When a 2D sheet of GeSSe (space group Pmm2, no. 25) (2 ML) is calculated with r²SCAN+rVV10 (remark: doubtful), the conduction band minimum below the vacuum level is 4.03 eV.

When Pd_La^0 in La2RuPd (space group Fm-3m, no. 225) (32-atom supercell, elemental reference states) is calculated with WC (remark: doubtful: it includes the strain energy of another functional's geometry), the formation energy E_f is 2.04 eV.